Calculated properties

Ir$_{3}$PtB$_{8}$ (#42) by RPA@r²SCAN => enthalpy of mixing ΔH$_{mix}$ from the Pmmn end members IrB$_{2}$ and PtB$_{2}$ 4.998 meV per atom